DFT results

KMo<sub>3</sub>S<sub>3</sub> (potassium molybdenum sulfide) in P6<sub>3</sub>/m, wavelength: 633, thickness: 10 by r2SCAN+rVV10 -> contrast of the reflectance between polarisations at 633 nm 8 points
Ti<sub>3</sub>O<sub>4</sub> (titanium oxide) in I4/mmm, wavelength: 633, thickness: 10 by r2SCAN -> contrast of the reflectance between polarisations at 633 nm 12 points
KSmB<sub>12</sub> (potassium samarium boride) in Fm-3m, wavelength: 633, thickness: 10 by PBEsol -> contrast of the reflectance between polarisations at 633 nm 0 points, mean absorption of a small sphere in water from 400 to 700 nm 6.8 μm² per μm³, mean absorption of a small sphere in water from 700 to 1350 nm 0.64 μm² per μm³, mean ε2 of the transitions between bands from 800 to 2500 nm 0.2